DFT results

orthorhombic TaMoTe$_{4}$ in Pmn2$_{1}$, #31, 2D sheet, 1-layer | r²SCAN+D3(BJ) | average nearest-neighbour interatomic distance: 2.769 angstrom | geometric thickness (center to center of the outermost atoms): 4.250 angstrom | unit-cell edge length a: 3.346 angstrom | b: 6.510 angstrom
Pu2Pd2In in P4/mbm, (100) surface, 7.4 Å film | GGA-PBEsol (remark: not the ground state) | average nearest-neighbour interatomic distance: 2.813 angstrom | distance between the top and bottom atomic planes of the slab: 6.054 angstrom | smallest interatomic separation: 2.770 angstrom
tetragonal IrNiCu$_{2}$ in P4mm, #99, (110) surface plane, d$_{slab}$ = 7.4 Å | r²SCAN | average nearest-neighbour interatomic distance: 2.455 angstrom | distance between the top and bottom atomic planes of the slab: 5.476 angstrom | smallest interatomic separation: 2.409 angstrom
tetragonal SrCu$_{4}$Sn$_{2}$ in I4/mcm, #140, (101) surface plane, d$_{slab}$ = 5.6 Å | r²SCAN | average nearest-neighbour interatomic distance: 2.560 angstrom | distance between the top and bottom atomic planes of the slab: 4.311 angstrom | smallest interatomic separation: 2.386 angstrom
rhombohedral Ti$_{2}$TaNbC$_{3}$ in R3m, #160, (11-20) surface plane, d$_{slab}$ = 4.6 Å | r²SCAN | average nearest-neighbour interatomic distance: 2.053 angstrom | distance between the top and bottom atomic planes of the slab: 3.160 angstrom | smallest interatomic separation: 1.965 angstrom
ZrPd$_{2}$Cu, (100)-oriented film, t$_{film}$ ≈ 8 Å, surface ∥ parent {110}_tet, Ni replacing the outermost Cu | GGA-PBEsol | average nearest-neighbour interatomic distance: 2.679 angstrom | geometric thickness (center to center of the outermost atoms): 5.861 angstrom | nearest-neighbour separation between a substitutional atom and the host film: 2.613 angstrom
rhombohedral Rh$_{2}$NiAl$_{4}$ in R-3m, #166, (0001) surface plane, d$_{slab}$ = 20.0 Å | r²SCAN | average nearest-neighbour interatomic distance: 2.481 angstrom | distance between the top and bottom atomic planes of the slab: 18.21 angstrom | smallest interatomic separation: 2.451 angstrom
rhombohedral Zr$_{6}$AlO in R-3, #148, (11-20) surface plane, d$_{slab}$ = 12.5 Å | r²SCAN | average nearest-neighbour interatomic distance: 2.338 angstrom | distance between the top and bottom atomic planes of the slab: 11.53 angstrom | smallest interatomic separation: 2.112 angstrom